Computed values

cubic Zn₄SeS₃ in P4̄3m, Bi_Se, an ordered alloy | DD-RSH-CAM (remark: this charge state isn't settled) | shortest Bi–Zn separation, defect charge +1 2.67 Å | bismuth displacement from the lattice site in the +1 charge state 0.07 Å | shortest Bi–Zn separation, defect charge 0 2.61 Å | bismuth displacement from the lattice site in the 0 charge state 0.02 Å | shortest Bi–Zn separation, defect charge -1 2.53 Å | bismuth displacement from the lattice site in the -1 charge state 0.01 Å